Computed values

Formula; Symmetry; Case; Theory; Remark; Result
amorphous In-Ga-Zn oxide (In:Ga:Zn = 3:1:1); -; "Zn atom (bonded to 3 O; to 4 O without the defect; 2.00 Å from the defect) at an O vacancy (charge 0; the missing O was bonded to 1 In and 3 Zn; nearest metals In at 1.2 Å, Zn at 2.0 Å, Zn at 2.4 Å, Zn at 2.8 Å and Zn at 3.3 Å)"; HSE06 on r²SCAN geometries; "such values missed their lab check; a learned potential made the glass"; electric quadrupole interaction constant C_Q(⁶⁷Zn) 20.7 MHz
AlH(CH3)2 on the mixed aluminum/cobalt-terminated CoAl (110) surface; -; -; rev-vdW-DF2; "this method missed its lab check; some starts fell apart, so it may be short-lived"; "adsorption energy (negative values indicate binding) -2.56 eV; formation energy relative to Al(s), CH4(g) and H2(g) -0.77 eV"
1.56 at.% Ge-substituted Si (Fd-3m, impurity density 7.7×10²⁰ cm⁻³); -; without spin-orbit coupling, periodic arrangement of neutral dopant atoms, undoped bulk r2SCAN cell dimensions; TASK on r²SCAN geometries; the same calculation in HSE06 missed its lab check; computed dopant-induced band-gap change ΔEg between host-derived band edges -0.006 eV
Mg-doped InGaZnO4 (R3m, 11.1% of Zn sites substituted, 1.4×10²¹ cm⁻³); -; crystalline, separate Ga and Zn layers, periodic dopants (q = 0), undoped r2SCAN cell, w/o SOC; TASK on r²SCAN geometries; not checked against measurements; "host-core-aligned shift of the valence band maximum (VBM) with doping -0.066 eV; spectral weight retained by the valence band edge 93 %; Mg contribution to the valence band maximum 0.1 %; change in CBM energy due to doping, with the host atom cores as reference 0.045 eV; retained spectral weight at the conduction band minimum (CBM) 100 %; Mg-projected weight of the conduction-band edge 0.3 %"
α-aluminium oxide; -; Ir-on-Al substitution, N↑ − N↓ equivalent to 1 μB at q = -3 and 0 μB at q = -4; HISS; "one charge is never the lowest (negative U); an unsure charge correction; one vibration describes it poorly; such values missed their lab check"; "Huang–Rhys S of the final charge state -3 after a vertical transition at the geometry of charge state -4 57; effective vibrational quantum ħΩ at charge -3 along the generalized coordinate Q between charge states -3 and -4 31 meV; Huang–Rhys S of the final charge state -4 after a vertical transition at the geometry of charge state -3 41; effective vibrational quantum ħΩ at charge -4 along the generalized coordinate Q between charge states -3 and -4 42 meV; full width at half maximum of the emission band at 0 K for hole capture at charge -4 0.53 eV"
Tc + Pb system (two neutral atoms in free space); -; lowest-lying state found, unrestricted orbitals; scalar-relativistic r²SCAN; -; "⟨S²⟩(R = 1.5 Å) 0.76; ⟨S²⟩(R = 1.6 Å) 3.80; ⟨S²⟩(R = 1.8 Å) 3.83; ⟨S²⟩(R = 2 Å) 3.96; ⟨S²⟩(R = 2.2 Å) 4.19; ⟨S²⟩(R = 2.4 Å) 4.53"
gas-phase dissociation TiCpBr2 → TiBr2 + Cp; -; -; ωB97M-V//ωB97X-D3(BJ); not checked against measurements; 0 K bond dissociation energy 3.91 eV
a free-standing (111) film of 5 cation layers cut from monoclinic (P21/c) ZrO2; -; with 4 H2O taken up on each face per 49 Å² cell; r²SCAN+rVV10; "the same calculation in HSE06 missed its lab check; sensitive to the arrangement of H; the k-mesh can miss a band edge"; E_vac − E_VBM(bulk) averaged over both surfaces 6.41 eV
crystalline Si3Ge (P-4m2) with 2.5×10²⁰ cm⁻³ of As impurities at 2.08% Ge-site occupancy; -; neutral dopants arranged periodically in an ordered alloy, fixed undoped r2SCAN cell, without spin-orbit interaction; DFT (r2SCAN); the same calculation in HSE06 missed its lab check; "optical effective mass m*_opt from rigidly filling the undoped host's conduction band with as many electrons 0.435 m0; bare plasma energy for the same number of electrons in the rigid bands of the undoped host 0.892 eV"
partially F-substituted Si(100)-(2×1):H (one H per dimer atom, 3.4 H nm⁻² exchanged for F); -; 1.18 nm² surface cell; HSE06//r²SCAN+rVV10; r2SCAN+rVV10 missed its lab check on level shifts; "vacuum-referenced VBM of the slab's upper half -6.25 eV; LUMO level of the upper half of the slab relative to vacuum -4.47 eV"
first transition state in the aqueous cleavage of the Zn-O bond of Zn(OH)(H2O)2-OGa(OH)2(H2O) (a cluster model of an oxide of In, Ga, Zn or Sn, such as IGZO or ITO) by H2O2 (keeping its O-O bond); -; "3 further explicit waters, etchant at 1 mol/L, a path on which the metal first binds the new group; at this point: Zn-O forms and 2 H transfers"; ωB97M-V/SMD//B3LYP-D4; -; "bond order (Wiberg) of the Zn–O linkage to the departing fragment 0.15; IAO atomic charge at the Zn centre 1.56 e; IAO atomic charge on the departing O atom -0.96 e; WBI(Zn–O, forming) 0.10"
R3m-structured InGaZnO4 with 4.9×10²⁰ Ti atoms per cubic centimeter in place of 4% of its Ga atoms; -; crystalline, separate Ga and Zn layers, periodic dopants (q = 0), undoped r2SCAN cell, w/o SOC; TASK on r²SCAN geometries; not checked against measurements; "mean energy of the lowest Ti d level in the conduction band (above the valence band edge) 3.50 eV; bottom of the lowest Ti d level in the conduction band (above the valence band edge) 3.50 eV; top of the lowest Ti d level in the conduction band (above the valence band edge) 3.51 eV; filling of the lowest Ti d level in the conduction band 0.0 %; share on Ti of the lowest Ti d level in the conduction band 86 %"
L12 Al3Sc(111) / C11b MoSi2(110) junction; -; sequence from the lowest layer up, 4:7 near-coincidence of surface cells, strains within 1.8%, 10° rotation between one crystal's close-packed rows and the next's; LAK + Landauer transport; "the same calculation in r2SCAN missed its lab check on sharp joins of pure metals; an idealized interface; sensitive to the cell, as the crystal has few channels"; "areal resistance 10.1 fΩ m²; mean electron reflection probability 1 − ⟨T⟩, incident from the bottom Al3Sc lead 88.2 %; mean electron reflection probability for incidence from the upper MoSi2 39.4 %; specific Landauer conductance (per unit area) 0.06331 ×10¹⁵ S/m²"
2H-aluminum nitride; -; Sn-on-Al substitution, direction-averaged, defect charge -1, carrier-phonon scattering not included; r²SCAN + T-matrix and Boltzmann transport; "this method missed its lab check on dopants that give free carriers; the defect's scattering is probably a little low"; "300 K lattice thermal conductivity at a defect density of 1E17 cm-3 341 W m⁻¹ K⁻¹; lattice thermal conductivity (LTC) with 1 × 10^18 defects/cm^3 at room temperature 319 W m⁻¹ K⁻¹; κL at room temperature with 1 × 10¹⁹ defects/cm³ 236 W m⁻¹ K⁻¹; lattice thermal conductivity at room temperature for a defect concentration of 1 × 10²⁰ cm⁻³ 94.8 W m⁻¹ K⁻¹"
(0001)-oriented wurtzite AlN between short-circuited (110)-oriented NiAl electrodes; -; 8 cation layers in the film, NiAl (CsCl prototype) strained to the film's in-plane lattice, sharp-interface monodomain model, layers indexed from tail to head of P; r²SCAN+rVV10; "not checked against measurements; the electrode is strained by up to 6.0%"; "g(EF) for cation layer 7 0.0024 per eV per cation; g(EF) for cation layer 8 0.020 per eV per cation"
interstitial Mo impurity in a-Si:H with hydrogen concentration of 10 at.%; -; net charge +2, Fermi energy at midgap, cell average over ground-state sites; HSE06 on r²SCAN geometries; "not checked against measurements; a learned potential made the glass; charge or spin leaves the guest in some cells; the glass settled further in some cells"; dissolution energy with respect to a free Mo atom -4.18 eV
splitting of adsorbed MoO2I into adsorbed MoO2 and one iodine adatom on the silicon-terminated (10-11) plane of hexagonal MoSi2; -; -; harmonic transition-state theory on r²SCAN+rVV10//rev-vdW-DF2; "the same calculation in rev-vdW-DF2 missed its lab check on barriers; the barrier may be too low, as DFT didn't follow the whole path"; "decadic logarithm of the forward rate coefficient in s⁻¹ at 200 °C 4.6; decadic logarithm of the forward rate coefficient in s⁻¹ at 300 °C 5.9; decadic logarithm of the forward rate coefficient in s⁻¹ at 400 °C 6.9"
gas-phase dissociative electron attachment e⁻ + ZnH(OEt) → ZnH⁻ + OEt; -; -; B2GP-PLYP-D3(BJ)//ωB97X-D3(BJ); "not checked against measurements; a structure keeps a stray imaginary mode"; 0 K thermochemical threshold energy 3.03 eV
bare Cu(111) slab; -; "Cl atom (in ClZn; bonded to Zn) of reacted ZnCl2 (split into ClZn (on Cu) and Cl (on Cu)), surface coverage 1.14 nm⁻²"; r²SCAN on r²SCAN+rVV10 geometries; "other products may be lower; a charge-transfer final state, so the main line may lie higher"; "Bader charge on core-ionised Cl, counting the hole's positive charge 0.05 e; number of electrons gained by the adsorbate on core-hole formation from Bader analysis, which overestimates the charge transfer 0.66"
LaRh3Ga2; P6/mmm; structure optimized with r2SCAN; HSE06 + Boltzmann transport with a constant mean free path; "the same calculation in r2SCAN missed its lab check; may not be converged; so anisotropic that a polycrystal's value can lie far from the mean"; "ordinary RH (B ∥ a, B → 0, 295 K) -0.442 ×10⁻¹⁰ m³/C; low-field ordinary Hall coefficient RH at 295 K for B ∥ c 9.58 ×10⁻¹⁰ m³/C; orientationally averaged weak-field ordinary Hall coefficient at 295 K 2.90 ×10⁻¹⁰ m³/C"
loss of H⁺ from C6H15NO3 to give C6H14NO3⁻ in water; -; ligand, in any protonation state: triethanolamine; PBE0-D3(BJ)/SMD//B3LYP-D4 with 12 explicit outer waters; the method's mean absolute error on like measurements is 1.6 log units; pKa value at 25 °C 11.9
gaseous Ru(CO)4(PH3)⁻; -; doublet, anion of: tetracarbonyl(phosphine)ruthenium; ωB97X-D3(BJ); the ion is at best metastable; "shortest Ru–C bond length (central atom to ligand) 1.900 Å; maximum centre-to-ligand Ru–C distance 2.136 Å; Ru–P distance 2.322 Å; minimum bond angle θ(C–Ru–C) 87 degrees; largest ∠C–Ru–C 176 degrees; min ∠C-Ru-P 83 degrees"
B + K system (two neutral atoms in free space); -; energetically lowest electronic state obtained; scalar-relativistic r²SCAN; -; "HOMO energy at 0.7 Å -4.84 eV; HOMO energy at 0.8 Å -4.76 eV; HOMO energy at 0.9 Å -4.56 eV; HOMO energy at 1 Å -4.53 eV; HOMO energy at 1.1 Å -4.31 eV; HOMO energy at 1.2 Å -4.16 eV"
wurtzite AlN:Si with 6.25% cation-site substitution and 2.08% of cation sites vacant for charge compensation; -; (0001) film, εxx = εyy = +1%, single SQS cell (Al44Si3N48), single ferroelectric domain; DFT-PBEsol; not checked against measurements; "stiffness tensor element c11 350 GPa; stiffness tensor element c12 118 GPa; stiffness tensor element c13 102 GPa; stiffness tensor element c33 315 GPa; stiffness tensor element c44 111 GPa"
amorphous Si3N4 with 4.3 NH2 and 4.3 NH per nm²; -; reaction N-H* + SiMe3(NMe2) → N-SiMe3* + HNMe2 (first ligand exchange), 1.16 nm² cell; r²SCAN+rVV10; "its edge-sharing tetrahedra may be unusually reactive; one patch of a glass that a learned potential made"; r(Si-N), bond formed, in the product geometry 1.74 Å
otherwise clean Ge0.875Sn0.125(001)-2×1, strained to the lattice of Ge (−1.9%); -; reaction Cl* + H* → HCl(g) (recombinative desorption) at the two atoms of one dimer (Ge-Cl and Ge-H), 2.56 nm² cell; HSE06-D3(BJ)//r²SCAN+rVV10; "r2SCAN+rVV10 missed its lab check on barriers; one random arrangement of the alloy"; "E_act 1.61 eV; ΔE‡_rev (adsorbed products) 0.09 eV; overall reaction barrier, maximum energy rise from any state to a subsequent state, including product desorption 1.83 eV"
Hf2Si2O5N2 glass; -; reaction Si-O + HF → Si-F + H-O of one molecule with one Si-O bond, at one 1.68 Å bond picked as typical, with the attacked Si bonded to 2 O and 2 N, and the leaving O to 1 Si and 2 Hf at angles of 92° and 127° to the bond, at the transition state; r²SCAN+rVV10; "a learned potential made the glass; other bonds change too; the highest of 2 saddles; the attacked bond doesn't fully break; a higher saddle may lie on the way"; "imaginary-mode wavenumber with the rest of the host held rigid 496 1/cm; separation between the Si under attack and the departing O 1.77 Å; r(Si_attacked–F_molecule) 2.14 Å; separation between the incoming molecule's F and the transferred H 1.14 Å; separation between the departing oxygen and the hydrogen being transferred 1.25 Å"
cluster of 5 Au atoms on a single layer of 1T-HfS2; -; lowest total energy among the structures sampled, no cluster-surface reaction; rev-vdW-DF2; the same calculation in r2SCAN+rVV10 missed its lab check; "energy per atom relative to the bulk metal 1.13 eV; binding energy per atom relative to free atoms (positive = bound) 2.24 eV; energy required to break up into separate 3- and 2-atom clusters on the surface 1.35 eV"
gas-phase ligand-exchange reaction Al(CH3)2Cl + Zn(C2H5)2 → Al(C2H5)(CH3)2 + Zn(C2H5)Cl; -; -; ωB97X-D3(BJ); -; "bond length r(Al–Cl) (reactant 1, reacting bond) 2.11 Å; BO_Mayer(Al–Cl) of the reacting bond in reactant 1 1.14; Hirshfeld partial charge on the Al atom of the first reactant 0.58 e; reacting Zn-C bond distance in reactant 2 1.96 Å; Mayer bond order in reactant 2 of the Zn–C bond involved in the reaction 0.97; Hirshfeld charge on Zn in the second reactant 0.48 e"
amorphous In-Ga mixed oxide with a molar In-to-Ga ratio of 2:1; -; O atom (bonded to 3 In and 1 Ga at 2.04 to 2.24 Å), sample 2, generated by quenching, no defect introduced; LAK on r²SCAN geometries; "such values missed their lab check; a learned potential made the glass; the sign means little, as η is near 1"; ¹⁷O quadrupole coupling constant (C_Q) 2.18 MHz
vanadium disilicide (VSi2); P6222; exactly stoichiometric; RPBE + transition-state theory with r²SCAN vibrations; "the same calculation in r2SCAN missed its lab check on diffusion in compounds; leaves out a mechanism that could be faster; a lower path may exist"; "Ea of Si net-transport diffusivity (not tracer) at 300 °C, ⊥ c 2.47 eV; log10 of the mass-transport (not tracer) diffusion coefficient of Si in cm²/s at 100 °C in the basal plane -34.7; log10 of the mass-transport (not tracer) diffusion coefficient of Si in cm²/s at 300 °C in the basal plane -23.0; log10 of the mass-transport (not tracer) diffusion coefficient of Si in cm²/s at 400 °C in the basal plane -19.8"
wurtzite AlN with Li on 4.17% of the cation sites and Ta on 4.17% of the cation sites; -; stress-free, one quasi-random Al44Li2Ta2N48 cell; DFT-PBEsol; the same calculation in r2SCAN+rVV10 missed its lab check; "high-frequency dielectric constant perpendicular to the c axis 4.76; ε∞ (E ∥ c) 5.07"